## Ta in #136, Ag_Ta, the lowest of the inequivalent sites
r2SCAN meta-GGA results
net Bader charge of silver: -1.25 e
magnetic moment on the Ag atom: 0 μB
relaxation volume ΔV_rel: -2.9 Å³
minimum Ag-Ta distance: 2.71 Å

## interstitial metal atom, Ag, in a-SiN:H with hydrogen concentration of 20 at.%, charge -1, mean over cells' lowest sites
r2SCAN meta-GGA results
remark: the glass is a bond-switching model
Ag Bader charge: 0.23 e
net magnetic moment (spin): 0.0 μB

## NbC in #225, vacancy-assisted Ag migration, on C's site, paired with a vacancy of C
r2SCAN meta-GGA results
net atomic charge of Ag from Bader analysis, lowest-energy state: -0.71 e
Ag magnetic moment in the lowest-energy configuration: 0 μB
defect-induced volume change upon relaxation, lowest-energy state: 14.0 Å³
d_min(Ag-Nb) in the lowest-energy configuration: 2.51 Å
d_min(Ag-C) in the lowest-energy configuration: 3.16 Å